DFT results

When CsHg2PuBr8 (P-1) is calculated with r2SCAN+rVV10 shifted to the HSE06 gap, the index of refraction at 589 nm along a principal axis tilted 38° from b is 1.85, the RI at 589 nm (vibration direction 35° from a) is 1.90 and the refractive index at 589 nm at 43° to the c axis is 2.01.
We ran r2SCAN shifted to the HSE06 gap on Ba2Sr(AsO4)2 (R-3m) and found that its n_⊥c (λ = 589 nm) is 1.80 and its refractive index along the c axis at 589 nm is 1.81.
We ran r2SCAN shifted to the HSE06 gap on Ba2CuWO6 (C2/m) and found that its refractive index (589 nm, nearly ⊥ bc plane) is 2.08, its index of refraction along b at a wavelength of 589 nm is 2.16 and its refractive index at 589 nm at 7° to the c axis is 2.21.
When Cs2PuI4Br2 (C2/m) is calculated with r2SCAN+rVV10 shifted to the HSE06 gap, the refractive index at 589 nm at 27° to the c axis is 1.91, the RI at 589 nm (vibration direction 33° from a) is 2.18 and the index of refraction along b at a wavelength of 589 nm is 2.56.
We ran r2SCAN shifted to the HSE06 gap on CsUO3F (P2_1/m) and found that its refractive index at 589 nm at 51° to the c axis is 1.80, its RI at 589 nm (vibration direction 30° from a) is 1.91 and its index of refraction along b at a wavelength of 589 nm is 1.91.
When Zn7P10 (Fdd2) is calculated with r2SCAN shifted to the HSE06 gap, the refractive index along the a axis at 589 nm is 3.79, the index of refraction along b at a wavelength of 589 nm is 3.98 and the refractive index along the c axis at 589 nm is 3.85.
We ran r2SCAN+U+rVV10 shifted to the HSE06 gap on Rb2MnBrCl5 (I4mm) and found that its n_⊥c (λ = 589 nm) is 2.32 and its refractive index along the c axis at 589 nm is 2.58.
We ran r2SCAN shifted to the HSE06 gap with spin–orbit coupling on CsKSn2Bi2 (P3m1) and found that its n_⊥c (λ = 589 nm) is 4.04 and its refractive index along the c axis at 589 nm is 3.11.